With MACE-MPA-0 (machine-learned potential), we obtain for GdScO3 in Pnma (uniaxial [001] strain of -2%) a minimum optical phonon frequency ω_min at the Γ point (imaginary modes negative) of 79.65 cm^-1. With r2SCAN, we obtain for Au2Cd3 in P-3m1 a minimum optical phonon frequency ω_min at the Γ point (imaginary modes negative) of 53.83 cm^-1. Calculations on Ti4CoPd in Cmmm with r2SCAN yield a minimum optical phonon frequency ω_min at the Γ point (imaginary modes negative) of 128.2 cm^-1. Calculations on MgCd3O4 in P-43m (+1.5% strain along [110], no Poisson relaxation) with HSE06 yield a minimum optical phonon frequency ω_min at the Γ point (imaginary modes negative) of 88.05 cm^-1. With r2SCAN, we obtain for Ga3AlAs3Sb in R3m a minimum optical phonon frequency ω_min at the Γ point (imaginary modes negative) of 45.01 cm^-1. With PBEsol, we obtain for In5GaSb6 in P31m a minimum optical phonon frequency ω_min at the Γ point (imaginary modes negative) of 29.36 cm^-1, an average lattice thermal conductivity at 300 K of 8.023 W/m-K, a 300 K lattice thermal conductivity (LTC) transverse to the c axis of 7.824 W/m-K, a lattice thermal conductivity parallel to c (300 K) of 8.420 W/m-K and an isotropic average of the lattice thermal conductivity tensor at 300 K in the absence of isotopic disorder of 8.057 W/m-K. With r2SCAN, we obtain for InGa4As3Sb2 in R3m a minimum optical phonon frequency ω_min at the Γ point (imaginary modes negative) of 36.43 cm^-1. Calculations on 4H-ZnS in P63mc (+6.75% shear strain between [1-100] and [11-20]) with r2SCAN yield a minimum optical phonon frequency ω_min at the Γ point (imaginary modes negative) of 54.90 cm^-1, a mean high-frequency relative permittivity of 5.436 and a mean long-wavelength refractive index of 2.331. In experiments on unstrained ZnS (cubic, F-43m), the refractive index is 2.35 (at 633 nm, bulk, mean index). In experiments on unstrained ZnS (phase not stated), the electronic permittivity is 5.1 (from n squared). With PBEsol, we obtain for K2CdF6 in Fm-3m (cell parameters taken from Rb2CdF6) a minimum optical phonon frequency ω_min at the Γ point (imaginary modes negative) of -52.14 cm^-1. Calculations on Sn3S5Se in P31m with PET-OMAD-S+D3(BJ) (machine-learned potential) yield a minimum optical phonon frequency ω_min at the Γ point (imaginary modes negative) of 61.29 cm^-1. With PBEsol, we obtain for V4C3 in C2/m a minimum optical phonon frequency ω_min at the Γ point (imaginary modes negative) of 231.1 cm^-1, an electron-phonon coupling strength λ of 0.339 and an electronic MFP λe (T = 300 K) of 5.581 nm. With LDA, we obtain for As4Se3 in R-3m (at 6 GPa) a minimum optical phonon frequency ω_min at the Γ point (imaginary modes negative) of 64.56 cm^-1.